DFT results

At the PET-OMat-S+D3(BJ) (machine-learned potential) level, Sn₃Pt₂S₈Se₂ in P3m1 (-1.5% uniaxial deformation along [11-20]) shows a volume of 20.7 Å³/atom.

According to r²SCAN+D3(BJ)-ATM, Ca₄As₂ClI in R-3m has a static dielectric constant of 12.4.

At the WC level, CdScAsSe in R3m shows a calculated band gap of 1.39 eV.

At the HSE06 level, SnTaS3Se in P3m1 shows a calculated band gap of 0.00 eV.

According to HSE06@PBE, Ca₃NSb in Pm-3m (pressure: 3 GPa) has a calculated band gap of 1.25 eV.

According to PET-OMat-S+D3(BJ) (machine-learned potential), RuAsTe in P2₁/c has a formation energy of -0.43 eV/atom.

At the r²SCAN level, Ca₃La₂ in C2/m shows a density of states within about 0.4 eV of the Fermi level of 1.271 states/eV per atom.

According to r²SCAN-L, VGa in Cmmm has a formation energy of -0.20 eV/atom.

According to r²SCAN-L, CaPt₂Ge₂ in I4/mmm has a formation energy of -0.71 eV/atom.

At the rVV10 level, TeSe₃O₈ in Ama2 (-1% uniaxial deformation along [010]) shows an energy relative to the unstrained cell of 0.130 meV/atom and a uniaxial stress, positive in tension of -0.273 GPa.

At the optB88-vdW level, HfMoN₂ in Pnnm (remark: doubtful: it includes the strain energy of another functional's geometry) shows a formation energy of -1.34 eV/atom.

At the WC level, V2RhSi2 in P4/mbm shows a density of states within about 0.2 eV of the Fermi level of 0.816 states/eV per atom.

At the r²SCAN level, LiPbN in P6₃mc shows a volume of 17.1 Å³/atom.

According to MS1, TaAlCu₄ in F-43m has a formation energy of 0.02 eV/atom.

According to EAM (force field), Ta2Pd in P4/nmm has a volume of 17.4 Å³/atom.

According to HSE06, TiNbNi₂Zn₂ in P-3m1 (pressure: 5 GPa) has a volume of 13.1 Å³/atom.

According to AM05, Sc2HfN in Immm (remark: doubtful: it includes the strain energy of another functional's geometry) has a formation energy of -0.95 eV/atom.

At the PET-OMat-S (machine-learned potential) level, HfTiNi₂W₂ in Imm2 (remark: doubtful: the cell and its end members may not have kept one structure) shows an energy of mixing from HfTiNi4 and HfTiW4 in the F-43m structure of 138.8 meV/atom.

At the r²SCAN level, InGa3AlSb5 in R3m (-1% biaxial strain in the (0001) plane) shows an energy relative to the unstrained cell of 2.201 meV/atom and a mean in-plane stress, positive in tension of -1.188 GPa.

According to r²SCAN, Y2ScInN4 in P4/mmm (-1.5% biaxial strain in the (001) plane, other dimensions held) has a calculated smallest direct gap of 0.450 eV.

According to r²SCAN, Ti₂Mn₂AlGa₃ in I4mm (remark: doubtful) has a formation energy of -0.38 eV/atom.

According to r²SCAN, LaSc5O9 in Cm has a lattice constant a of 13.79 Å, a lattice constant b of 3.262 Å, a lattice constant c of 8.174 Å, a density of 4.676 g/cm³, a mean distance to the nearest neighbour of 2.097 Å and a β of the conventional cell of 101.4 °.

According to GGA-PBEsol, Ti₂CuAl₃ in Cmmm (cell parameters taken from Ti₂PtAl₃) has an electron-phonon coupling constant λ of 0.201 and an electrons' mean free path at 300 K of 8.696 nm.

At the SevenNet-0 (machine-learned potential) level, TiW₂Sb in P4₂/mmc shows a lowest optical phonon at the zone centre (negative if imaginary) of 63.48 cm⁻¹.

At the PET-MAD-S 1.6 (machine-learned potential) level, WPd2 in Immm (+3% biaxial strain in the (001) plane) (remark: without LO-TO splitting) shows a highest zone-center phonon frequency of 228 cm-1.

According to PET-OMAD-S (machine-learned potential), Mg₃ZnGe₂O₈ in R-3m has a lowest optical phonon at the zone centre (negative if imaginary) of 135.5 cm⁻¹, a mean lattice thermal conductivity at 300 K of 16.07 W/(m K), a lattice thermal conductivity across the c axis at 300 K of 15.58 W/(m K), a lattice thermal conductivity along the c axis at 300 K of 17.05 W/(m K) and a mean lattice thermal conductivity at 300 K with a single isotope of each element of 16.66 W/(m K).

At the LDA level, Zr₂Pt₂GaAl in P-6m2 shows a density of states within about 0.2 eV of the Fermi level of 0.599 states/eV per atom.

According to r²SCAN, La₂Ag₃AuSi₄ in C222 has a volume of 19.7 Å³/atom.

According to PET-MAD-S 1.6 (machine-learned potential), CdZn₂S₃ in Imm2 has a formation energy of -0.95 eV/atom.

According to r²SCAN, LiInSn₂O₆ in R3 (remark: without LO-TO splitting) has a highest zone-center phonon frequency of 702 cm-1.

According to LDA, Ti₃NbCu₂ in P4/mmm has a calculated band gap of 0.00 eV.

According to MS-B86bl, TiRu₂MoN₄ in P3m1 has a density of states within about 0.2 eV of the Fermi level of 0.681 states/eV per atom.